MgMnSc4S8 in F-43m, No. 216 / r²SCAN (remark: the magnetic order is undecided) / net magnetic moment μ: 0.4 Bohr magnetons per atom
Cs2Cd3TeS3 in Pna21, No. 33 / r2SCAN+rVV10 / volume per atom: 31 Å3/atom